We ran HSE06 hybrid DFT on Mn5 Te6 (space group R-3) (remark: doubtful: it relaxed to a cell whose proportions differ from the given one's by over 8%) and found that its formation energy is -0.57 eV per atom.

When Cd4 Hg1 Te5 (space group I-4m2) is calculated with r²SCAN+D3(BJ)-ATM (remark: doubtful: it includes the strain energy of another functional's geometry), the formation energy is -0.46 eV per atom.

When Ta4AlC3 MAX phase is calculated with MS-PBEl, the DOS within ~0.4 eV of E_F is 0.294 states/eV per atom.

When a neutral Al-on-Pt antisite in CoPt2Al4 (space group R-3m) (28-atom cell) is calculated with OFR2, the DOS within ~0.4 eV of E_F is 0.349 states/eV per atom.

When Bi1 Br1 I1 La1 O2 (space group Imm2) is calculated with rev-vdW-DF2, the calculated E_g is 1.77 eV.

We ran rev-vdW-DF2 on an ultrathin sheet of Pt1 S1 Se1 (space group Cm) (1 layer) (remark: doubtful) and found that its electron affinity χ is 4.97 eV.

We ran HSE06 hybrid DFT on the Al12 Si1 (001) surface (space group Im-3) (3.8 Å film) (remark: doubtful: it includes the strain energy of another functional's geometry) and found that its surface energy per unit area is 0.94 J m-2.

When In1 O4 P1 (space group I-4) is calculated with r2SCAN meta-GGA, the m_e* is 0.60 mₑ.